We ran hybrid DFT (HSE06) on interstitial arsenic in gallium arsenide GaAs (minimum-energy configuration at every charge state) and found that its relaxation volume of the defect with charge +1, electron chemical potential at the VBM is 30.3 Å³, its trace of the relaxation volume tensor for q = +1, E$_{F}$ at the CBM is 49.0 Å³, its biaxial strain coefficient of the defect formation energy ((001) plane, tensile positive), lowest value over all orientations, charge state +1, Fermi energy at the valence-band edge is -226 meV/%, its biaxial strain coefficient of the defect formation energy ((001) plane, tensile positive), highest value over all orientations, charge state +1, Fermi energy at the valence-band edge is -18 meV/%, its minimum ∂E$_{form}$/∂ε over orientations, uniaxial tension along [110] with lateral relaxation, charge state +1, Fermi level at E$_{v}$ is -119 meV/% and its maximum strain derivative of the defect formation energy over orientations, uniaxial tension along [110], charge state +1, Fermi level at the VBM is -3 meV/%.
When a vacant silicon site in fluorite-type NiSi$_{2}$ is calculated with DFT-PBEsol (remark: not checked against measurements), the relaxation volume is -8.4 Å³, the slope of the defect formation energy versus biaxial strain in the (001) plane (tensile positive) is 48 meV/% and the ∂E$_{form}$/∂ε for [100] uniaxial loading with free lateral relaxation, tensile strain positive is 14 meV/%.
When a manganese interstitial in CuAu-I ordered InGaAs$_{2}$ (alloy with ordered site occupancies, in the most stable geometry found along its diffusion pathway) is calculated with hybrid DFT (HSE06) (remark: not checked against measurements), the relaxation volume of the defect with charge +2, electron chemical potential at the VBM is 20.8 Å³ and the trace of the relaxation volume tensor for q = +2, E$_{F}$ at the CBM is 54.1 Å³.
We ran DFT (r2SCAN) on an oxygen–oxygen defect pair (O$_{C}$–O$_{i}$) in 4H-SiC (P6$_{3}$mc, hexagonal) (minimum-energy configuration at every charge state) (remark: not checked against measurements) and found that its defect relaxation volume for q = 0 is 10.0 Å³, its biaxial strain coefficient of the formation energy, (001) plane, tensile strain positive, charge state q = 0 is -259 meV/%, its lowest slope of formation energy vs. tensile strain among defect orientations, uniaxial stress along [100], charge 0 is -148 meV/% and its maximum ∂E$_{form}$/∂ε over orientations, uniaxial tension along [100] with lateral relaxation, charge state 0 is -14 meV/%.